| Compound | Space group | System | Method | Result |
|---|---|---|---|---|
| (010)-oriented Cs2In2As2O surface | C2/m, #12 | 8.7 Å film | HSE06 hybrid DFT | computed Eg (direct) 1.531 eV |
| ordered Sb2S1.5Te1.5 | P2/m, #10 | freestanding sheet, 1 layer | MACE-MPA-0+D3(BJ) (machine-learned potential) | heat of formation -0.14 eV atom⁻¹ |